Simulation summary

Crystal  Symmetry  Theory  Result
K$_2$NaAsBr$_2$Cl$_4$  No. 139  r2SCAN  lowest optical phonon at the zone centre (negative if imaginary) -62.97 cm⁻¹; mean electronic relative permittivity 3.177; long-wavelength refractive index (mean over directions) 1.782; birefringence (extraordinary less ordinary index) 0.092
Zr$_2$PtSi$_2$  No. 71  BEEF-vdW  calculated band gap 0.00 eV